Calculated properties

According to r²SCAN, V5W4Fe [P4/mmm] has a L* of 80, a CIELAB a* (+ red, − green) of 1, a b* (CIELAB color) of 3 and a CIE 1976 a,b chroma of 3.

According to r2SCAN+rVV10, Ta2WTe6 [C2/m] has a L* of 69, a CIELAB a* (+ red, − green) of 0.00, a b* (CIELAB color) of 0.00 and a CIE 1976 a,b chroma of 0.00.

At the r²SCAN level, Co2IrPa [P4/mmm, tetragonal] shows a L* of 78, a CIELAB a* (+ red, − green) of -2, a b* (CIELAB color) of 0.00 and a CIE 1976 a,b chroma of 2.

According to r²SCAN, CPbTi2 MAX phase has a L* of 75, a CIELAB a* (+ red, − green) of 2, a b* (CIELAB color) of 2 and a CIE 1976 a,b chroma of 3.